We ran PW6B95-D3(BJ)//ωB97X-D3(BJ) on the ligand-exchange pathway from TaH(CH3O)4 + SiH4 to TaH2(CH3O)3 + SiH3OCH3 in the gas phase (remark: not checked against measurements) and found that its reaction enthalpy at 298 K is 66.6 kJ/mol.
We ran ωB97M-V//ωB97X-D3(BJ) on the gas-phase protolysis Rh(Me-amd)(CO)2 + PH3 → Rh(PH2)(CO)2 + HMe-amd (HMe-amd: N,N'-dimethylacetamidine, Me-amd: N,N'-dimethylacetamidinate) (remark: this method missed its lab check on transition metals' reaction enthalpies) and found that its reaction enthalpy at 298 K is 89.6 kJ/mol, its Gibbs energy of reaction at 100 °C and 1 bar is 71.2 kJ/mol, its Gibbs energy of reaction at 200 °C and 1 bar is 65.4 kJ/mol, its Gibbs energy of reaction at 300 °C and 1 bar is 59.3 kJ/mol and its Gibbs energy of reaction at 400 °C and 1 bar is 53.1 kJ/mol.
When the gas-phase OA reaction Rh(C2H4)2(acac) + H2O ⟶ RhH(C2H4)2(acac)(OH) (acac: acetylacetonate) is calculated with PBE0-D3(BJ)//ωB97X-D3(BJ) (remark: the same calculation in ωB97M-V missed its lab check on transition metals' reaction enthalpies), the reaction enthalpy at 298 K is 102.3 kJ/mol.
When the gas-phase exchange SiH2(OCH3)2 + SiH4 = 2 SiH3OCH3 is calculated with PBE0-D3(BJ)//ωB97X-D3(BJ) (remark: not checked against measurements), the reaction enthalpy at 298 K is 29.5 kJ/mol.
When the gas-phase protolysis of Rh(hfac)(CO)2 by N2H4 to Rh(NH2NH)(CO)2 + H(hfac) (Hhfac: hexafluoroacetylacetone (enol), hfac: hexafluoroacetylacetonate) is calculated with r²SCAN-D4//ωB97X-D3(BJ) (remark: the same calculation in ωB97M-V missed its lab check on transition metals' reaction enthalpies), the reaction enthalpy at 298 K is 66.3 kJ/mol.
We ran PW6B95-D3(BJ)//ωB97X-D3(BJ) on the ligand-exchange pathway from WHCl4 + BH3 to WH2Cl3 + BH2Cl in the gas phase (remark: not checked against measurements; a structure keeps a stray imaginary mode; strong spin-orbit coupling is left out) and found that its reaction enthalpy at 298 K is -19.5 kJ/mol.